| Crystal | Symmetry | System | Functional | Remark | Result | experiment |
|---|---|---|---|---|---|---|
| SiO2 | C2 | neutral Si vacancy (site 1 of 3), 24-atom cell | PBEsol | - | mean outward displacement of first-shell atoms from the defect site -0.095 Å; largest atomic shift in the host crystal 0.798 Å | - |
| Al₅InN₆(10-10) | P31m | 14.4 Å film | HSE06@PBE | - | computed smallest direct gap 3.656 eV | - |
| I-Cu₂WS₄ | - | two-dimensional crystal, 2 layers | LDA | - | electron affinity χ 4.37 eV | - |
| cristobalite-type BPO4 | I-4 | neutral P vacancy, 48-atom cell | r2SCAN | - | mean outward displacement of first-shell atoms from the defect site -0.066 Å; largest atomic shift in the host crystal 0.236 Å | - |
| WPBr | R3m | - | PBE+D3(BJ) | - | incompressibility 68 GPa | - |
| Mg₂SnSiN₄(100) | I-4 | 11.8 Å film | PBE | - | ionization potential 4.98 eV | - |
| Hg₂SSe | P3m1 | - | PBEsol | - | incompressibility 56 GPa | - |
| NaCrS₂ | R-3m | phosphorus atom occupying a sulfur lattice site, under -3% of biaxial strain in the (0001) plane, 1 in 14 | PBEsol | - | ΔE_sub 1.93 eV | - |
| ZrTiPt₂Si₂(100) | Pmn2₁ | 5.8 Å film | PBE | - | specific surface energy 2.18 J/m² | - |
| PdNi(100) | Pmmn | 8.1 Å film | PBE | - | electronic DOS in a window of about ±0.2 eV centered on the Fermi energy 1.771 states/eV per atom; spin polarisation in the vicinity of the Fermi level -79.56 %; max. atomic spin moment ms 0.960 μ_B | - |
| GaBP2 | P3m1 | (11-20) surface, 5.2 Å film | RPBE | - | electron affinity χ 5.15 eV | - |
| zinc-blende GaSb | F-43m | (110) surface, 6.6 Å film | LDA | doubtful: it includes the strain energy of another functional's geometry | specific surface energy 0.66 J/m² | - |
| InGaN2 | Cm | Ge substituting for Ga (site 2 of 3), 1 in 9 | r2SCAN | - | lattice constant a 12.51 Å; b-axis lattice constant 3.350 Å; length of lattice vector c 7.960 Å; average distance from the dopant site to its 4 nearest neighbors 1.918 Å; change in average atomic volume 0.563 % | - |
| HfSeTe | - | sheet | PW91 | - | computed highest occupied to lowest unoccupied eigenvalue gap 0.000 eV | - |
| InGaZnO₄(11-20) | R3m | 4.9 Å film | r2SCAN | doubtful: the cells may differ in a second way, such as a distortion that only some of them made, so their differences needn't come from the stated change | computed energy band gap 1.56 eV | bulk InGaZnO4 (phase not stated): band gap = 3.4 eV |
| Li5Zn | P-62m | - | PBE | - | incompressibility 20 GPa | - |